Computed values

Crystal & Space group & System & Theory & Strain averaged over the two transverse directions [%] \\
\hline
Al1 C1 N1 Si1 & P3m1, No. 156 & -2.4% uniaxial strain along [11-20] & r2SCAN meta-GGA & 0.427 \\
wurtzite beryllium monoxide & - & +2% uniaxial strain along [11-20] & r2SCAN meta-GGA & -0.380 \\
Nb1 O4 Ti1 & I-4m2, No. 119 & +1% uniaxial strain along [001] & DFT (PBEsol) & -0.262 \\
Mo2 V3 & R-3m, No. 166 & -2.25% uniaxial strain along [0001] & r2SCAN meta-GGA & 0.940 \\
ordered Sn0.5Ge0.5 & P63mc, No. 186 & -0.5% uniaxial strain along [0001] & r2SCAN meta-GGA & 0.076 \\
In2 O6 Sn1 Zn1 & R3, No. 146 & -2.4% uniaxial strain along [0001] & r2SCAN meta-GGA & 0.575 \\
As1 B5 N2 P2 & I-4m2, No. 119 & -1% uniaxial strain along [001] & HSE06 hybrid DFT & 0.215 \\
Mg2 O3 Zn1 & I4/mmm, No. 139 & -2.4% uniaxial strain along [110] & r2SCAN meta-GGA & 0.730 \\